Cu2ZnSiTe3S [P1] / r²SCAN / net spin moment: 0.00 μB per atom
InGaO2 [R-3m] / HSE / net spin moment: 0.00 μB per atom
Pd2GaTe [P21/c] / r²SCAN / net spin moment: 0.00 μB per atom
CsZnPO4 [Pna21] / r²SCAN / net spin moment: 0.00 μB per atom
Ce6GaS12 [R-3] / r2SCAN+rVV10 (remark: the magnetic order is undecided) / net spin moment: 0.16 μB per atom
PrTa3O9 [P21/m] / r²SCAN (remark: 4f moments left out) / net spin moment: 0.00 μB per atom
Bi2NiO6 [P312] / r2SCAN+U / net spin moment: 0.00 μB per atom
GeSe2 [Fdd2] / r2SCAN+rVV10 / net spin moment: 0.00 μB per atom
Y5CuS4 [C2/m] / HSE / net spin moment: 0.00 μB per atom
LiEuSn [P-6m2] / r²SCAN (remark: the magnetic order is undecided) / net spin moment: 0.00 μB per atom
Ag2HgSnTeSe3 [Cm] / r²SCAN / net spin moment: 0.00 μB per atom
Sm3CuSiS7 [P63] / r2SCAN+rVV10 (remark: 4f moments left out) / net spin moment: 0.00 μB per atom
MnFe2Co4Ge [I4/mmm] / r²SCAN / net spin moment: 1.88 μB per atom
Hg5Te4S [R3m] / r²SCAN / net spin moment: 0.00 μB per atom
NbPt2 [Immm] / r²SCAN / net spin moment: 0.00 μB per atom
Sm2AlGe6 [C2/m] / r²SCAN (remark: 4f moments left out) / net spin moment: 0.00 μB per atom
BaMnF4 [Cmc21] / r2SCAN+U / net spin moment: 0.00 μB per atom
MnF3 [C2/c] / r2SCAN+U / net spin moment: 1.00 μB per atom
Y3InSe6 [R3] / r²SCAN / net spin moment: 0.00 μB per atom
Ag2HgSiSe2S2 [C2] / r²SCAN / net spin moment: 0.00 μB per atom
Sc2SiS [I41/amd] / r2SCAN+rVV10 / net spin moment: 0.00 μB per atom
Sr2LaBeO5 [Pnma] / r2SCAN+rVV10 (remark: the magnetic order is undecided) / net spin moment: 0.11 μB per atom
In2TeSe [R3m] / r2SCAN+rVV10 / net spin moment: 0.00 μB per atom
Cd2GeO4 [R-3] / r²SCAN / net spin moment: 0.00 μB per atom
NaCu3As2 [C2/m] / r2SCAN+rVV10 / net spin moment: 0.00 μB per atom
AgCdInPo3 [Cm] / r²SCAN / net spin moment: 0.00 μB per atom
ZnInON [P3m1] / r²SCAN / net spin moment: 0.00 μB per atom
Ni3Pd4 [C2/m] / r²SCAN / net spin moment: 0.56 μB per atom
MnAlSnO5 [Pnnm] / r2SCAN+U / net spin moment: 0.00 μB per atom
HgSnGeAsP [Pm] / HSE / net spin moment: 0.00 μB per atom
AgMg3Se4 [I-42m] / r2SCAN+rVV10 (remark: the magnetic order is undecided) / net spin moment: 0.09 μB per atom
RbYO2 [R-3m] / r²SCAN / net spin moment: 0.00 μB per atom